r2SCAN predicts that SrPb2NpO6 (R3) has a modulus of the Np atomic spin moment with SO coupling of 0.95 Bohr magnetons and a net spin moment with SOC of 0.94 μB per formula unit.

r2SCAN predicts that HfNiRu2B (P4/mmm) has a modulus of the Ni atomic spin moment with SO coupling of 0.38 Bohr magnetons, a modulus of the Ru atomic spin moment with SO coupling of 0.33 Bohr magnetons and a net spin moment with SOC of 0.97 μB per formula unit.

r2SCAN+rVV10 predicts that Am(NO3)(SO4)·3H2O (P2_1/m) has a modulus of the Am atomic spin moment with SO coupling of 5.32 Bohr magnetons and a net spin moment with SOC of 5.83 μB per formula unit.

r2SCAN+U gives La2NiIrO6 (P-1) a modulus of the Ni atomic spin moment with SO coupling of 1.67 Bohr magnetons.

r2SCAN+rVV10 predicts that Pu2SeCl2 (R-3m) has a modulus of the Pu atomic spin moment with SO coupling of 4.84 Bohr magnetons.

r2SCAN gives Ba3Co4Sn16 (I4/mmm) a modulus of the Co atomic spin moment with SO coupling of 0.21 Bohr magnetons and a net spin moment with SOC of 0.70 μB per formula unit.

r2SCAN gives Ti2Au2In (P4/mbm) a modulus of the Ti atomic spin moment with SO coupling of 0.63 Bohr magnetons.

r2SCAN predicts that MnAm6Si2S14 (P3) has a modulus of the Mn atomic spin moment with SO coupling of 3.80 Bohr magnetons, a modulus of the Am atomic spin moment with SO coupling of 5.77 Bohr magnetons and a net spin moment with SOC of 40.05 μB per formula unit.